{"compound": "aqueous half-reaction [MoO2(H2O)4]²⁺ + H⁺ + e⁻ ⇌ [MoO(OH)(H2O)4]²⁺", "method": "ωB97M-V/SMD//B3LYP-D4 with no outer waters", "remark": "this method missed its lab check; the method's mean absolute error on like measurements is 0.49 V", "standard reduction potential vs. SHE [V]": 0.69}
{"compound": "aqueous half-reaction [Cu(C2H3N)(H2O)4]²⁺ + e⁻ ⇌ [Cu(C2H3N)(H2O)3]⁺ + H2O", "system": "ligand, in any protonation state: acetonitrile", "method": "PBE0-D3(BJ)/SMD//B3LYP-D4 with 12 explicit outer waters", "remark": "the method's mean absolute error on like measurements is 0.19 V", "standard reduction potential vs. SHE [V]": 0.52}
{"compound": "aqueous half-reaction [VOF4(OH)]²⁻ + H⁺ + e⁻ ⇌ [VOF4(H2O)]²⁻", "method": "ωB97M-V/SMD//B3LYP-D4 with 12 explicit outer waters", "remark": "the method's mean absolute error on like measurements is 0.19 V", "standard reduction potential vs. SHE [V]": 1.63}
{"compound": "aqueous half-reaction [Co(OH)3(H2O)3] + H⁺ + e⁻ ⇌ [Co(OH)2(H2O)4]", "method": "LC-ωPBE-D3(BJ)/SMD//B3LYP-D4 with no outer waters", "remark": "the same calculation in ωB97M-V/SMD missed its lab check; the method's mean absolute error on like measurements is 0.44 V", "standard reduction potential vs. SHE [V]": 1.51}